Simulation summary

- amorphous InGaZnO4, Ga atom (neighbours O at 1.85 and 1.89 Å; H at 1.55 Å; nearest metal Zn at 2.69 Å; 1.55 Å from the defect) at an O vacancy holding one H (charge 0; as H on metal; the missing O was bonded to 1 In, 1 Ga and 1 Zn; nearest metals Ga at 1.6 Å, In at 1.8 Å, Ga at 2.6 Å, Ga at 3.5 Å and Ga at 3.6 Å): r2SCAN (remark: not checked against measurements; a learned potential made the glass; the structure isn't a minimum in HSE06; this method's Ga and In couplings were 30 to 70% too small in two measured radicals; the isotropic part lacks core polarization; this form is never the stable one in HSE06) ⁶⁹Ga isotropic HFC constant -5.0 MHz, ⁶⁹Ga principal HFCC (smallest in magnitude) -84.0 MHz, ⁶⁹Ga hyperfine tensor eigenvalue of second-largest magnitude -91.0 MHz, largest-magnitude principal value of the ⁶⁹Ga hyperfine tensor 160 MHz
- amorphous Ga2O3, Ga atom (neighbours O at 1.85, 1.88, 1.90 and 1.97 Å; nearest metal Ga at 2.71 Å; 1.87 Å from the defect) at an O vacancy (charge +1; the missing O was bonded to 3 Ga; nearest metals Ga at 1.8 Å, Ga at 1.9 Å, Ga at 2.6 Å, Ga at 3.1 Å and Ga at 3.5 Å): HSE06 on r²SCAN geometries (remark: not checked against measurements; a learned potential made the glass; this method's Ga and In couplings were 30 to 70% too small in two measured radicals; the isotropic part lacks core polarization; this form is never the stable one in HSE06) ⁶⁹Ga isotropic HFC constant 315 MHz, ⁶⁹Ga principal HFCC (smallest in magnitude) 294 MHz, ⁶⁹Ga hyperfine tensor eigenvalue of second-largest magnitude 297 MHz, largest-magnitude principal value of the ⁶⁹Ga hyperfine tensor 355 MHz